Simulation summary

r2SCAN predicts that Ti_C in 4H-SiC (4H polytype, hexagonal (h) C site, charge +2, Ti relaxed off the site, like an interstitial beside a vacancy) has an interatomic distance between Ti and the 3rd through 4th nearest of the carbon atoms neighboring it or its unrelaxed position of 2.43 Å, a radial force constant for the 3rd to 4th shortest Ti–C contacts (counting C atoms neighbouring Ti or its unrelaxed site) of 1.9 eV/Å², a titanium–silicon separation for the 4th to 5th nearest Si atoms in the combined coordination environment of Ti and its original site of 2.44 Å, a Ti–Si stretching force constant for the 4th to 5th nearest Si among the neighbors of Ti and of its initial site of 7.6 eV/Å², a d(Ti–Si) for the 6th closest Si atom among the neighbours of Ti and of its initial site of 3.29 Å and a stretching constant k(Ti–Si) for the 6th nearest Si among atoms neighboring Ti or its starting site of -1.1 eV/Å².

PBEsol predicts that Ti_C in cubic diamond (C) (neutral) (remark: from a small supercell, whose images affect the defect strongly) has a nearest-neighbor Ti–C distance (3 C atoms) of 1.79 Å, a Ti–C stretching force constant for the 3 nearest C neighbors of 32.3 eV/Å², a distance between Ti and its 4th closest C neighbour of 2.08 Å and a k_stretch(Ti–C) for the 4th nearest C of 11.3 eV/Å².